First-principles data

Crystal & System & Method & Remark & Result \\
\hline
amorphous Si$_{3}$N$_{4}$ with NH$_{2}$ and NH surface densities of 4.3 and 4.3 nm⁻², respectively & O atom (in C6O6W; bonded to C; 3.0 Å above the adsorbate-free surface's top heavy atom; one of 4 alike) of reacted W(CO)6 (inserted into a surface Si-N bond), coverage 0.86 per nm² & r2SCAN+rVV10 & one small patch, and a learned potential made the glass; the surface is metastable, as it has a lower form; other products may be lower & oxygen–carbon bond length 1.15 angstrom \\
clean (0001)-oriented α-Al$_{2}$O$_{3}$ surface & O atom (bonded to C and Ti) of intact adsorbed Ti(OiPr)4, coverage 0.73 per nm² & r2SCAN+rVV10 & - & oxygen–carbon bond length 1.42 angstrom; oxygen–titanium bond length 1.81 angstrom; perpendicular height above the outermost heavy atom of the adsorbate-free substrate 3.5 angstrom \\
dehydrated amorphous SiO$_{2}$ with strained, exposed Si sites and 1.4 free OH/nm² & O atom (in C2H4O; bonded to C, and to Si of the surface) of reacted MeCHO (inserted into a surface Si-O bond), coverage 0.69 per nm² & r2SCAN+rVV10 & one small patch, and a learned potential made the glass; the surface is metastable, as it has a lower form; other products may be lower & oxygen–carbon bond length 1.43 angstrom; r(O_ads–Si_surf) 1.63 angstrom; perpendicular height above the outermost heavy atom of the adsorbate-free substrate -1.7 angstrom \\